yttrium rhodium antimonide (YRhSb) in Pnma, no. 62 / r2SCAN / worst-axis resistivity scaling figure of merit ρ0 × λ: 32.0 ×10⁻¹⁶ Ω m²
strontium scandium uranium sulfide (Sr2ScUS6) in P21/c, no. 14 / r2SCAN / electron effective mass for density of states calculations: 4.2 m₀ / electron effective density of states (Nc) at 300 K: 2.1e+20 per cm³ / splitting between the lowest CB and the next like-spin CB: 0.00 eV / valence-band density-of-states effective mass: 28 m₀ / Nv at 300 K: 3.8e+21 per cm³ / energy separation to the next valence band of the same spin: 0.00 eV
intermetallic NbMn3Rh4 in P4/mmm, no. 123 / r2SCAN / unscreened Drude plasma energy: 2.91 eV / smallest principal value of unscreened ħω_p: 2.19 eV / lowest plasmon energy: 9.54 eV / solar absorptivity of the opaque material: 41 % / luminous transmittance T_lum for a 10 nm thin film: 17 % / spectral width of the indefinite-permittivity range: 0.00 eV
cesium uranium sulfide (Cs2U2S5) in Cmce, no. 64 / r²SCAN+rVV10 / electron effective mass along b: 6.4 m₀ / effective mass of electrons along the crystallographic c axis: 6.5 m₀